Relaxed structures from a DFT study of Li on Al's site in ScAl7N8 (Cm)

They can include metastable forms and reference structures, such as a clean host or a free molecule. Learned potentials proposed many of the starting structures, and made any amorphous part.

A periodic cell (Al27LiN32Sc4, charge -2), relaxed in r2SCAN with forces of up to 0.18 eV/Å left:
64
Lattice="-5.0116 6.3218 5.4805 5.0116 6.3218 -5.4805 -5.0257 6.3218 -5.484" pbc="T T T"
Al 0.004 11.065 -8.198
N -0.634 9.476 -7.416
Al -2.53 9.505 -7.344
Li -2.46 12.639 -7.314
N -0.36 12.644 -7.293
Al -2.531 15.785 -7.344
Al 0.033 6.323 -5.46
N 1.986 6.323 -5.474
Sc 4.985 6.322 -5.472
Al -4.991 9.488 -5.458
N -3.041 9.485 -5.47
Sc -0.004 9.486 -5.482
N 2.068 9.505 -5.504
Al -4.991 15.801 -5.459
N -3.04 15.804 -5.47
N -3 12.645 -5.346
N -0.608 7.806 -4.52
Al -2.48 7.893 -4.549
Al 2.536 7.933 -4.519
N -5.606 8.002 -4.497
N -5.605 10.973 -4.497
Al -2.479 11.096 -4.534
N -0.582 11.149 -4.482
Al -2.478 14.192 -4.534
N -5.605 14.316 -4.497
N -5.606 17.287 -4.497
N 1.881 4.63 -2.806
N -3.078 4.708 -2.75
Al 0.044 4.766 -2.751
N -3.078 7.938 -2.75
N 1.879 8.017 -2.808
Al -5.008 7.902 -2.718
Al 0.043 7.88 -2.75
Al -4.983 11.042 -2.743
N -3.079 11.037 -2.704
Al 0.036 11.077 -2.728
Al -4.983 14.248 -2.743
N -3.078 14.253 -2.704
N -0.669 6.323 -1.968
N -5.646 9.491 -1.936
N -0.629 12.644 -1.937
Al -2.437 3.173 -1.833
N -0.532 3.157 -1.818
Al -2.57 6.323 -1.848
Al -2.438 9.473 -1.832
N -0.534 9.489 -1.818
Al -7.456 12.645 -1.824
N -5.537 12.645 -1.832
Al -2.515 12.645 -1.849
Al -5.002 6.323 0.01
N -3.021 6.323 0.039
Sc 0.032 6.322 -0.034
Sc -5.016 9.482 -0.002
N -2.944 9.463 -0.022
N -7.989 12.644 -0.008
Al -2.458 4.735 0.949
Al -2.459 7.912 0.949
Al -7.491 11.074 0.932
N -5.593 7.819 0.999
Al -2.475 11.035 0.961
N -5.619 11.161 0.96
N -3.068 4.777 2.766
Al -4.976 7.89 2.753
N -3.068 7.87 2.766

A periodic cell (Al27LiN32Sc4, atomic moments summing to 1.4 μB), relaxed in r2SCAN with forces of up to 0.13 eV/Å left:
64
Lattice="-5.0116 6.3218 5.4805 5.0116 6.3218 -5.4805 -5.0257 6.3218 -5.484" pbc="T T T"
Al 0.02 11.018 -8.228
N -0.638 9.48 -7.415
Al -2.515 9.471 -7.31
Li -2.535 12.642 -7.283
N -0.345 12.645 -7.285
Al 0.024 6.323 -5.464
N 1.979 6.323 -5.476
Al -4.996 9.494 -5.458
N -3.046 9.484 -5.463
Sc -0.006 9.482 -5.478
N 2.066 9.506 -5.5
Sc -4.971 12.645 -5.493
Al -4.996 15.795 -5.457
N -3.046 15.806 -5.464
N -2.936 12.646 -5.376
Al -2.484 7.887 -4.552
Al 2.551 7.929 -4.577
N -0.61 7.804 -4.51
N -5.609 8 -4.5
N -5.602 10.981 -4.496
Al -2.47 11.075 -4.519
N -0.584 11.142 -4.479
Al -2.47 14.216 -4.518
N -5.602 14.308 -4.496
N -5.609 17.289 -4.5
N 1.868 4.603 -2.837
Al -0.003 4.76 -2.75
Al -0.004 7.885 -2.75
N 1.867 8.046 -2.838
N -3.079 4.733 -2.735
Al -4.99 7.949 -2.747
N -3.078 7.914 -2.735
Al -4.988 11.049 -2.737
N -3.084 11.036 -2.708
Al 0.028 11.079 -2.726
Al -4.988 14.241 -2.736
N -3.084 14.253 -2.707
N -0.623 6.322 -1.942
N -5.649 9.488 -1.935
Al -2.518 12.644 -1.854
N -0.634 12.645 -1.939
Al -2.444 3.168 -1.832
N -0.532 3.162 -1.821
Al -2.513 6.323 -1.836
Al -7.525 9.497 -1.828
Al -2.443 9.478 -1.832
N -0.53 9.483 -1.821
Al -7.453 12.644 -1.822
N -5.542 12.645 -1.828
N -3.035 6.323 0.018
Sc -5.017 9.486 0.003
N -2.945 9.461 -0.02
N -7.983 12.644 -0.009
Sc -0.013 12.645 -0.006
Al -5.003 6.323 0.07
Al -2.456 4.736 0.941
Al -2.456 7.909 0.941
Al -2.461 11.037 0.905
Al -7.496 11.08 0.929
N -5.596 7.826 1.002
N -5.621 11.164 0.97
N -3.074 4.768 2.754
Al -4.983 7.888 2.755
N -3.074 7.877 2.755

A periodic cell (Al27LiN32Sc4, charge +2), relaxed in r2SCAN with forces of up to 0.90 eV/Å left:
64
Lattice="-5.0116 6.3218 5.4805 5.0116 6.3218 -5.4805 -5.0257 6.3218 -5.484" pbc="T T T"
Al 0.04 11.066 -8.199
N -0.662 9.499 -7.409
N -0.27 12.64 -7.255
Al -2.415 9.164 -7.111
Li -2.166 12.585 -6.991
N -2.912 6.321 -5.478
Sc 0.037 9.505 -5.457
N 2.099 9.462 -5.454
Sc -5.012 12.642 -5.461
Al -5 9.484 -5.426
N -3.044 9.458 -5.422
Al -5 15.801 -5.426
N -3.044 15.826 -5.424
N -3 12.641 -5.326
Al 2.588 7.815 -4.728
N -0.561 7.798 -4.508
Al -2.462 7.868 -4.489
N -5.619 7.967 -4.478
N -5.594 10.952 -4.474
Al -2.468 11.086 -4.515
N -0.581 11.135 -4.469
Al -2.466 14.197 -4.52
N -5.593 14.332 -4.474
N -5.617 17.317 -4.478
N 1.625 5.673 -3.133
N 1.615 6.982 -3.141
N -3.062 4.691 -2.715
Al -0.196 4.85 -2.691
Al -0.198 7.794 -2.691
Al -4.976 7.895 -2.715
N -3.063 7.949 -2.713
Al -4.951 11.04 -2.749
N -3.059 11.01 -2.713
Al 0.03 11.068 -2.726
Al -4.95 14.245 -2.75
N -3.057 14.274 -2.714
Al -2.474 12.642 -1.957
N -5.671 9.464 -1.928
N -5.545 12.643 -1.86
N -0.593 12.642 -1.942
Al -2.417 3.159 -1.816
N -0.464 3.195 -1.815
Al -2.701 6.32 -1.758
N -0.825 6.321 -1.848
N -0.466 9.445 -1.814
Al -2.419 9.483 -1.814
Al -7.44 12.638 -1.833
Al -7.427 9.788 -1.634
N -3.034 12.642 -0.195
Sc -4.976 9.46 0.025
N -2.913 9.501 0.03
Sc -9.992 12.643 -0.013
Al -4.974 12.642 -0.043
Al -4.961 6.322 0.082
N -3.033 6.321 0.124
Al -2.423 11.15 0.753
Al -2.431 4.724 0.961
N -5.592 7.829 1.011
Al -2.43 7.917 0.963
Al -7.472 11.094 0.989
N -5.572 11.165 0.974
N -3.076 4.758 2.768
Al -4.981 7.894 2.754
N -3.075 7.876 2.77

A periodic cell (Al27LiN32Sc4, charge +2, atomic moments summing to 1.4 μB), relaxed in r2SCAN with forces of up to 0.59 eV/Å left:
64
Lattice="-5.0116 6.3218 5.4805 5.0116 6.3218 -5.4805 -5.0257 6.3218 -5.484" pbc="T T T"
Al 0.129 10.681 -8.418
Li -2.817 12.643 -7.76
N -0.634 9.42 -7.417
Al -2.528 9.48 -7.369
Al -2.527 15.807 -7.369
N -1.553 12.644 -6.314
Sc -4.857 12.643 -5.57
Al 0.045 6.322 -5.459
N 2.003 6.322 -5.476
Sc 4.979 6.322 -5.472
N -3.044 9.483 -5.486
Sc 0.038 9.458 -5.478
N 2.092 9.518 -5.518
N -2.62 12.644 -5.546
N -3.043 15.804 -5.486
Al -2.469 7.861 -4.597
Al 2.524 7.95 -4.553
N -0.617 7.8 -4.523
N -5.619 8.041 -4.542
Al -2.396 10.919 -4.461
N -5.561 11.043 -4.54
N -5.561 14.244 -4.54
Al -2.396 14.369 -4.461
N -5.619 17.247 -4.542
N -0.556 11.083 -4.402
Al -4.882 8.284 -2.938
N 1.866 4.585 -2.843
Al 0.028 4.733 -2.778
Al 0.028 7.91 -2.778
N 1.866 8.058 -2.843
N -3.099 4.738 -2.75
N -3.099 7.906 -2.749
Al -4.997 11.116 -2.747
N -3.088 11.051 -2.735
Al 0.083 11.054 -2.665
Al -4.997 14.172 -2.747
N -3.088 14.237 -2.736
N -0.622 6.322 -1.938
N -5.645 9.545 -1.936
N -0.605 12.644 -1.933
Al -2.422 3.159 -1.819
N -0.54 3.171 -1.829
Al -2.508 6.322 -1.842
Al -2.421 9.485 -1.819
N -0.54 9.472 -1.829
Al -7.448 12.643 -1.834
N -5.536 12.644 -1.812
Al -2.488 12.644 -1.842
Al 0.029 3.211 -0.033
N -3.101 6.322 -0.013
N -2.919 9.447 -0.037
Al 0.029 9.433 -0.032
Sc -4.973 9.507 0.003
N -8.01 12.644 -0.032
Al -4.939 6.322 0.365
Al -2.439 4.74 0.93
Al -2.438 7.904 0.931
Al -2.487 11.015 0.927
Al -7.481 11.105 0.884
N -5.629 11.166 0.957
N -5.567 7.882 1.078
N -3.038 4.784 2.744
N -3.038 7.859 2.744
Al -4.929 7.911 2.816

A periodic cell (Al27LiN32Sc4, charge +4), relaxed in r2SCAN with forces of up to 0.37 eV/Å left:
64
Lattice="-5.0116 6.3218 5.4805 5.0116 6.3218 -5.4805 -5.0257 6.3218 -5.484" pbc="T T T"
Al 0.159 10.984 -8.235
Li -1.834 12.698 -8.047
N -0.628 9.484 -7.434
N -0.021 12.616 -7.317
Al -2.512 15.762 -7.342
Al 2.559 9.374 -7.249
Al -2.396 9.152 -7.146
N -3.206 12.507 -6.713
N -3.017 12.719 -5.578
Sc -4.999 6.353 -5.486
Al -5.019 9.456 -5.459
N -3.055 9.457 -5.464
Sc 0.017 9.508 -5.473
N 2.061 9.466 -5.47
Al -4.986 15.783 -5.49
N -3.062 15.787 -5.5
Al -2.426 7.834 -4.537
N -0.565 7.824 -4.545
Al 2.529 7.903 -4.547
N -5.635 7.973 -4.477
N -5.577 10.929 -4.49
N -0.634 11.19 -4.503
N -5.579 14.337 -4.494
N -5.617 17.302 -4.466
Al -2.438 10.868 -4.413
Al -2.437 14.389 -4.449
N -2.886 4.635 -2.784
Al -0.739 4.743 -2.758
Al 0.002 7.892 -2.764
Al -4.91 7.98 -2.758
N -3.035 7.979 -2.792
Al -4.986 14.198 -2.752
N 1.89 7.889 -2.732
Al -4.998 11.036 -2.728
N -3.089 11.04 -2.706
Al 0.029 11.087 -2.72
N -3.095 14.211 -2.73
N -0.749 6.376 -2.005
Al -2.408 9.45 -1.863
N -5.646 9.474 -1.935
Al -7.453 12.576 -1.859
Al -2.499 12.64 -1.886
N -0.631 12.643 -1.925
N -0.536 3.137 -1.822
Al -2.841 6.36 -1.848
N -0.524 9.497 -1.832
N -5.55 12.635 -1.847
Al -4.897 6.314 0.047
Sc -0.467 6.308 -0.049
N -2.941 9.434 -0.04
Sc -5.011 9.463 -0.022
N -7.961 12.648 -0.043
Al -4.995 12.643 -0.002
N -3.039 12.637 -0.012
N -2.899 6.309 0.09
Al -2.338 11.032 0.511
Al -7.491 11.067 0.8
N -5.611 11.142 0.919
Al -2.45 4.659 1
N -5.628 7.778 0.969
Al -2.445 7.948 0.984
Al -4.998 7.869 2.744
N -3.085 4.713 2.761
N -3.091 7.867 2.751

A periodic cell (Al27LiN32Sc4, charge -1, atomic moments summing to 0.7 μB), relaxed in r2SCAN with forces of up to 0.13 eV/Å left:
64
Lattice="-5.0116 6.3218 5.4805 5.0116 6.3218 -5.4805 -5.0257 6.3218 -5.484" pbc="T T T"
Al -0.001 11.015 -8.226
N -0.638 9.468 -7.412
Li -2.583 12.644 -7.35
Al -2.533 9.491 -7.341
N -0.333 12.644 -7.279
Al -2.532 15.798 -7.341
Al 0.026 6.323 -5.454
N 1.98 6.323 -5.475
Al -4.996 9.494 -5.463
N -3.045 9.479 -5.466
Sc -0.003 9.472 -5.475
N 2.066 9.505 -5.503
Sc -4.961 12.644 -5.514
Al -4.996 15.795 -5.463
N -3.045 15.81 -5.466
N -2.934 12.645 -5.368
N -0.615 7.802 -4.504
Al -2.488 7.885 -4.55
Al 2.532 7.933 -4.529
N -5.612 8.006 -4.504
N -5.602 10.986 -4.5
Al -2.469 11.074 -4.528
N -0.58 11.138 -4.477
Al -2.468 14.216 -4.528
N -5.601 14.303 -4.501
N -5.611 17.284 -4.504
N 1.897 4.626 -2.807
Al 0.054 4.755 -2.751
Al 0.054 7.889 -2.751
N 1.897 8.02 -2.807
N -3.091 4.733 -2.735
N -3.091 7.913 -2.735
Al -5.013 7.952 -2.745
N -3.082 11.036 -2.711
Al -4.987 11.051 -2.739
Al 0.038 11.076 -2.723
Al -4.987 14.239 -2.739
N -3.082 14.254 -2.711
N -0.625 6.322 -1.957
N -5.649 9.499 -1.932
N -0.633 12.645 -1.944
Al -2.444 3.172 -1.828
N -0.536 3.162 -1.822
Al -2.507 6.323 -1.843
Al -2.443 9.474 -1.829
N -0.536 9.483 -1.822
Al -7.458 12.644 -1.825
N -5.54 12.645 -1.825
Al -2.518 12.645 -1.848
N -3.034 6.323 0.016
Sc -5.014 9.495 0.006
N -2.945 9.463 -0.023
N -7.994 12.645 -0.01
Sc -0.03 12.645 -0.003
Al -5.003 6.323 0.075
Al -2.46 4.733 0.944
Al -2.46 7.913 0.944
Al -7.5 11.083 0.93
N -5.591 7.829 1.004
Al -2.479 11.035 0.951
N -5.627 11.165 0.976
N -3.067 4.778 2.76
Al -4.973 7.892 2.757
N -3.067 7.867 2.76

A periodic cell (Al27LiN32Sc4, charge +1, atomic moments summing to 0.7 μB), relaxed in r2SCAN with forces of up to 0.11 eV/Å left:
64
Lattice="-5.0116 6.3218 5.4805 5.0116 6.3218 -5.4805 -5.0257 6.3218 -5.484" pbc="T T T"
Al 0.025 11.07 -8.198
N -0.667 9.496 -7.415
N -0.285 12.641 -7.255
Al -2.436 9.217 -7.131
Li -2.211 12.642 -7.024
N -2.94 6.32 -5.477
Sc 0.034 9.492 -5.466
Sc -5 12.641 -5.485
Al -5.006 9.487 -5.433
N -3.056 9.468 -5.428
N 2.101 9.454 -5.442
Al -5.005 15.795 -5.432
N -3.056 15.814 -5.428
N -2.995 12.641 -5.299
Al 2.569 7.797 -4.663
N -0.594 7.807 -4.526
Al -2.472 7.873 -4.495
N -5.615 7.973 -4.485
N -5.595 10.961 -4.478
Al -2.467 11.083 -4.513
N -0.578 11.129 -4.476
Al -2.467 14.199 -4.513
N -5.595 14.321 -4.477
N -5.616 17.31 -4.485
N 1.696 5.607 -3.067
N 1.697 7.033 -3.066
N -3.078 4.689 -2.714
Al -0.109 4.874 -2.732
Al -0.108 7.765 -2.731
Al -4.987 7.89 -2.717
N -3.078 7.95 -2.713
Al -4.955 11.039 -2.748
N -3.058 11.005 -2.707
Al 0.028 11.061 -2.731
Al -4.955 14.243 -2.747
N -3.058 14.277 -2.707
N -0.598 12.641 -1.956
N -0.813 6.32 -1.875
N -5.678 9.465 -1.935
N -5.545 12.641 -1.854
Al -2.483 12.641 -1.942
Al -2.408 3.166 -1.811
N -0.457 3.208 -1.828
Al -2.682 6.319 -1.776
N -0.457 9.43 -1.827
Al -2.408 9.473 -1.811
Al -7.441 12.641 -1.821
Al -7.447 9.743 -1.651
N -3.033 12.642 -0.18
Sc -4.978 9.469 0.014
N -2.91 9.507 0.039
Sc -10.017 12.641 -0.017
Al -4.972 12.642 -0.022
Al -4.969 6.319 0.07
N -3.032 6.319 0.115
Al -2.442 11.165 0.817
Al -2.433 4.723 0.961
N -5.589 7.832 1.005
Al -2.433 7.916 0.962
Al -7.483 11.088 0.985
N -5.606 11.155 0.954
Al -4.983 7.899 2.749
N -3.076 4.756 2.772
N -3.076 7.883 2.772

A periodic cell (Al27LiN32Sc4, charge +3, atomic moments summing to 0.7 μB), relaxed in r2SCAN with forces of up to 0.44 eV/Å left:
64
Lattice="-5.0116 6.3218 5.4805 5.0116 6.3218 -5.4805 -5.0257 6.3218 -5.484" pbc="T T T"
Al 0.153 11 -8.229
Li -1.887 12.698 -7.951
N -0.629 9.485 -7.437
Al -2.52 15.763 -7.352
Al 2.547 9.373 -7.258
N -0.059 12.621 -7.326
Al -2.394 9.155 -7.148
N -3.199 12.429 -6.636
Sc -5.002 6.351 -5.492
Al -5.019 9.474 -5.462
N -3.048 9.462 -5.468
Sc 0.026 9.498 -5.467
N 2.066 9.469 -5.473
Al -4.986 15.777 -5.489
N -3.057 15.773 -5.503
N -2.935 12.652 -5.438
Al -2.437 7.846 -4.529
N -0.573 7.811 -4.541
Al 2.533 7.904 -4.545
N -5.629 7.983 -4.492
Al -2.422 10.932 -4.456
N -5.584 10.962 -4.512
N -0.598 11.165 -4.495
N -5.59 14.316 -4.513
Al -2.445 14.331 -4.476
N -5.615 17.297 -4.473
N -2.903 4.632 -2.788
Al -0.019 7.868 -2.751
Al -4.927 7.971 -2.76
N -3.067 7.989 -2.797
Al -4.99 14.201 -2.767
Al -0.759 4.774 -2.737
N 1.872 7.893 -2.745
Al -5 11.04 -2.746
N -3.085 11.047 -2.727
Al 0.041 11.078 -2.726
N -3.097 14.21 -2.735
N -0.862 6.398 -1.977
N -5.651 9.479 -1.942
Al -2.42 9.457 -1.882
Al -7.451 12.575 -1.86
Al -2.496 12.641 -1.895
N -0.624 12.645 -1.932
N -0.542 3.152 -1.827
Al -2.802 6.379 -1.827
N -0.53 9.493 -1.83
N -5.547 12.638 -1.844
Sc -0.203 6.312 -0.092
Al -4.919 6.312 0.038
N -2.942 9.437 -0.047
Sc -5.014 9.467 -0.02
N -7.962 12.649 -0.041
Al -4.995 12.638 0
N -3.035 12.631 -0.018
N -2.973 6.316 0.093
Al -2.333 11.028 0.506
Al -7.508 11.056 0.802
N -5.62 11.147 0.936
Al -2.446 4.702 0.968
N -5.619 7.794 0.973
Al -2.44 7.914 0.957
Al -4.993 7.879 2.736
N -3.075 4.72 2.752
N -3.084 7.869 2.752

A periodic cell (Al27LiN32Sc4, charge -2), relaxed in r2SCAN with forces of up to 0.13 eV/Å left:
64
Lattice="-5.0116 6.3218 5.4805 5.0116 6.3218 -5.4805 -5.0257 6.3218 -5.484" pbc="T T T"
Al 0.022 11.033 -8.197
N -0.648 9.47 -7.428
Al -2.523 9.477 -7.326
Al -2.455 12.642 -7.305
N -0.539 12.641 -7.301
Al -2.523 15.807 -7.326
Li 0.013 6.308 -5.468
N 2.252 6.32 -5.469
Sc -0.013 9.422 -5.479
Al -4.986 9.47 -5.457
N -3.05 9.483 -5.476
N 2.073 9.472 -5.478
Sc -5.023 12.642 -5.459
N -2.949 12.641 -5.474
Al -4.984 15.815 -5.455
N -3.047 15.802 -5.474
Al -2.474 7.868 -4.537
Al 2.56 7.901 -4.536
N -5.581 8.016 -4.465
N -5.609 10.95 -4.522
Al -2.459 11.06 -4.542
N -0.581 11.145 -4.52
Al -2.459 14.222 -4.542
N -5.609 14.334 -4.521
N -5.58 17.269 -4.463
N -0.65 7.904 -4.416
Al 0.027 11.072 -2.756
N -3.093 4.729 -2.699
Al 0.014 4.758 -2.739
N 1.935 4.756 -2.715
Al -4.991 7.928 -2.717
N -3.095 7.911 -2.698
Al 0.014 7.885 -2.735
N 1.935 7.884 -2.714
N -3.083 11.04 -2.737
Al -5.01 11.064 -2.744
Al -5.01 14.22 -2.743
N -3.083 14.244 -2.738
N -5.59 12.641 -1.985
N -0.618 12.641 -2.003
N -0.621 6.321 -1.901
N -5.66 9.492 -1.947
N -0.522 3.142 -1.806
Al -2.436 3.156 -1.822
Al -2.505 6.321 -1.833
Al -2.437 9.484 -1.824
N -0.523 9.5 -1.802
Al -7.445 12.642 -1.824
Al -2.514 12.643 -1.84
Al -4.985 6.321 0.025
N -3.029 6.321 0.024
Sc -5.024 9.539 0.001
N -2.94 9.492 0.002
N -8.041 12.643 -0.012
Sc -0.127 12.642 -0.015
Al -2.462 4.714 0.945
Al -2.462 7.928 0.944
Al -7.484 11.097 0.943
Al -2.449 11.06 0.945
N -5.592 7.818 0.962
N -5.658 11.066 1.06
N -3.088 4.742 2.747
Al -4.985 7.888 2.726
N -3.088 7.899 2.746

A periodic cell (Al27LiN32Sc4), relaxed in r2SCAN with forces of up to 0.50 eV/Å left:
64
Lattice="-5.0116 6.3218 5.4805 5.0116 6.3218 -5.4805 -5.0257 6.3218 -5.484" pbc="T T T"
Al 0.033 11.04 -8.168
N -0.604 9.467 -7.353
Al -2.5 9.47 -7.333
Al -2.431 12.645 -7.295
N -0.535 12.645 -7.305
N -2.968 9.424 -5.456
N 1.976 9.427 -5.488
Al -4.956 9.463 -5.475
N -2.915 12.645 -5.465
Al -4.956 15.826 -5.475
N -2.969 15.865 -5.457
Sc -0.101 9.207 -5.414
Sc -5.006 12.644 -5.317
Al -2.427 11.049 -4.553
N -0.544 11.049 -4.572
Al -2.427 14.24 -4.553
Al -2.6 7.751 -4.531
Al 2.595 7.903 -4.538
N -5.557 8.028 -4.458
N -5.638 10.892 -4.53
N -5.638 14.396 -4.53
N -5.558 17.261 -4.458
N -0.694 5.489 -4.363
N -0.695 7.156 -4.362
Al -5.005 11.044 -2.775
N -3.08 11.038 -2.767
Al 0.053 11.056 -2.793
Al -5.005 14.245 -2.775
N -3.08 14.252 -2.767
N -3.079 4.752 -2.695
N 1.937 4.761 -2.72
Al -4.979 7.927 -2.688
N -3.079 7.894 -2.694
N 1.937 7.884 -2.72
Al 0.033 4.865 -2.636
Al 0.032 7.78 -2.637
N -5.59 12.645 -2.059
N -0.603 12.645 -2.095
N -0.533 3.184 -1.868
Al -7.511 9.497 -1.852
N -5.615 9.5 -1.873
N -0.532 9.461 -1.868
Al -7.46 12.644 -1.874
Al -2.475 12.645 -1.916
Al -2.473 3.154 -1.829
Al -2.507 6.323 -1.77
Al -2.473 9.491 -1.829
N -0.619 6.322 -1.727
Li -4.681 12.644 -0.298
N -8.15 12.645 -0.096
Sc -0.216 12.645 -0.063
Al -4.99 6.323 0.018
N -3.055 6.323 0.05
N -3.036 9.541 -0.007
N -2.678 12.645 -0.038
Sc -5.113 9.762 0.066
Al -2.501 4.69 0.921
N -5.556 7.919 0.908
Al -2.501 7.955 0.921
Al -2.417 11.064 0.942
Al -7.612 11.216 0.949
N -3.074 4.723 2.731
Al -4.959 7.911 2.687
N -3.073 7.922 2.731

A periodic cell (Al27LiN32Sc4, charge +2, atomic moments summing to 1.3 μB), relaxed in r2SCAN with forces of up to 0.41 eV/Å left:
64
Lattice="-5.0116 6.3218 5.4805 5.0116 6.3218 -5.4805 -5.0257 6.3218 -5.484" pbc="T T T"
Al 0.02 11.037 -8.096
Al -2.496 9.453 -7.331
N -0.605 9.459 -7.332
Al -2.422 12.645 -7.279
N -0.542 12.644 -7.291
N 1.992 9.409 -5.481
Al -5.002 9.529 -5.505
N -3.029 9.475 -5.487
N -2.93 12.644 -5.467
Al -5.002 15.759 -5.505
N -3.028 15.813 -5.488
Sc -0.11 9.213 -5.399
Sc -5.02 12.645 -5.294
N -0.545 11.038 -4.592
Al -2.437 11.057 -4.561
Al -2.437 14.231 -4.561
Al -3.106 7.855 -4.547
Al 2.661 7.919 -4.534
N -5.409 8.028 -4.462
N -5.668 10.906 -4.512
N -5.669 14.383 -4.511
N -5.407 17.261 -4.462
N -0.498 5.685 -4.347
N -0.499 6.969 -4.349
N -3.082 11.04 -2.773
Al -5.008 11.05 -2.766
Al 0.065 11.052 -2.816
Al -5.008 14.239 -2.766
N -3.082 14.249 -2.773
N -3.078 4.747 -2.684
N 1.978 4.757 -2.733
N -3.078 7.899 -2.684
N 1.978 7.889 -2.733
Al -4.991 7.929 -2.617
Al 0.107 4.837 -2.537
Al 0.106 7.809 -2.538
N -0.59 12.645 -2.152
N -5.583 12.644 -2.011
Al -2.444 12.644 -1.968
N -0.538 3.19 -1.885
Al -7.507 9.513 -1.851
N -5.616 9.508 -1.851
N -0.537 9.455 -1.884
Al -7.456 12.644 -1.856
Al -2.48 3.146 -1.835
Al -2.501 6.323 -1.781
Al -2.48 9.5 -1.835
N -0.603 6.323 -1.741
Li -4.487 12.645 -0.431
N -8.147 12.644 -0.072
Sc -0.272 12.645 -0.142
Al -4.985 6.322 0.021
N -3.059 6.323 0.036
N -3.019 9.559 -0.001
N -2.56 12.644 -0.042
Sc -5.122 9.753 0.081
Al -2.521 4.701 0.925
N -5.557 7.929 0.888
Al -2.522 7.944 0.925
Al -2.35 11.048 0.947
Al -8.123 11.11 0.934
N -3.072 4.729 2.739
Al -4.947 7.915 2.664
N -3.072 7.916 2.739

A periodic cell (Al27LiN32Sc4, charge +4), relaxed in r2SCAN with forces of up to 0.55 eV/Å left:
64
Lattice="-5.0116 6.3218 5.4805 5.0116 6.3218 -5.4805 -5.0257 6.3218 -5.484" pbc="T T T"
Al -0.007 11.019 -8.066
Al -2.503 9.401 -7.315
N -0.629 9.442 -7.32
Al 2.512 9.429 -7.291
Al -2.431 12.629 -7.269
N -0.556 12.623 -7.267
Al -5.03 9.529 -5.455
N -3.054 9.468 -5.476
N -3.001 12.629 -5.477
N -3.069 15.771 -5.476
Sc -0.112 9.378 -5.38
N 1.997 9.383 -5.448
Sc -5.086 12.633 -5.367
N -0.832 6.259 -4.919
Al -2.486 11.065 -4.551
N -0.589 11.114 -4.555
N -0.519 7.293 -4.472
Al -3.262 7.88 -4.518
Al 2.691 7.911 -4.498
N -5.665 10.929 -4.475
Al -2.476 14.197 -4.545
N -5.684 14.329 -4.49
N -5.362 17.224 -4.454
N -5.357 8.014 -4.43
N -3.093 11.015 -2.751
Al 0.056 11.036 -2.793
Al -5.03 14.239 -2.757
N -3.104 4.695 -2.674
N 1.968 4.716 -2.743
N -3.098 7.875 -2.673
N 1.979 7.865 -2.731
Al -5.006 11.027 -2.722
N -3.11 14.192 -2.723
Al -5.004 7.907 -2.563
Al 0.136 7.826 -2.505
Al 0.183 4.708 -2.339
N -0.568 12.618 -2.111
Al -2.404 12.588 -1.975
N -0.61 6.266 -1.911
N -0.551 9.428 -1.873
N -5.62 12.623 -1.915
N -0.558 3.124 -1.821
Al -2.525 6.282 -1.817
Al -7.527 9.493 -1.827
N -5.636 9.487 -1.825
Al -2.49 9.466 -1.827
Al -7.514 12.613 -1.847
Li -4.284 13.041 -0.579
Sc -0.299 12.628 -0.118
Al -4.98 6.339 0.037
N -3.043 6.3 0.023
Al -0.009 9.381 -0.02
N -3.016 9.527 0.012
N -8.113 12.61 -0.004
N -2.523 12.615 -0.01
Sc -5.112 9.704 0.092
Al -2.523 4.694 0.95
N -5.587 7.917 0.912
Al -2.539 7.914 0.938
Al -8.286 11.028 0.959
Al -2.338 11.006 0.952
Al -4.958 7.881 2.68
N -3.087 4.706 2.754
N -3.089 7.877 2.753

A periodic cell (Al27LiN32Sc4, charge -1, atomic moments summing to 0.7 μB), relaxed in r2SCAN with forces of up to 0.12 eV/Å left:
64
Lattice="-5.0116 6.3218 5.4805 5.0116 6.3218 -5.4805 -5.0257 6.3218 -5.484" pbc="T T T"
Al 0.024 11.043 -8.196
N -0.629 9.475 -7.417
Al -2.513 9.476 -7.333
Al -2.446 12.644 -7.307
N -0.537 12.645 -7.305
N 2.262 6.323 -5.483
Sc -0.038 9.371 -5.477
Al -4.975 9.47 -5.465
N -3.024 9.475 -5.475
N 2.039 9.464 -5.485
N -2.941 12.644 -5.478
Al -4.975 15.819 -5.466
N -3.024 15.815 -5.476
Sc -5.021 12.645 -5.425
Al -2.525 7.844 -4.534
Al 2.573 7.907 -4.54
N -5.573 8.021 -4.469
N -5.617 10.935 -4.528
Al -2.45 11.065 -4.549
N -0.568 11.118 -4.538
Al -2.451 14.224 -4.549
N -5.617 14.354 -4.528
N -5.573 17.268 -4.469
N -0.661 7.773 -4.404
Al -5.001 11.063 -2.76
Al 0.037 11.075 -2.767
Al -5.001 14.226 -2.76
N -3.092 4.738 -2.698
Al 0.031 4.779 -2.694
N 1.942 4.756 -2.719
Al -4.987 7.924 -2.715
N -3.092 7.907 -2.699
Al 0.031 7.866 -2.695
N 1.942 7.889 -2.718
N -3.078 11.041 -2.75
N -3.078 14.248 -2.749
N -5.583 12.644 -1.999
N -0.616 12.645 -2.031
N -0.62 6.323 -1.868
Al -7.525 9.492 -1.853
N -5.641 9.492 -1.936
Al -2.506 12.644 -1.861
N -0.526 3.149 -1.824
Al -2.448 3.157 -1.827
Al -2.507 6.323 -1.817
Al -2.448 9.489 -1.826
N -0.527 9.496 -1.825
Al -7.443 12.645 -1.835
Li -4.869 12.645 -0.087
Al -4.984 6.322 0.02
N -3.035 6.323 0.03
N -2.973 9.504 -0.004
Sc -5.051 9.596 0.004
N -8.065 12.644 -0.031
Sc -0.152 12.644 -0.037
Al -2.472 4.711 0.935
N -5.579 7.849 0.942
Al -2.473 7.935 0.935
Al -7.538 11.123 0.947
Al -2.439 11.061 0.941
N -5.673 11.193 1.078
N -3.08 4.742 2.741
Al -4.974 7.892 2.713
N -3.08 7.904 2.741
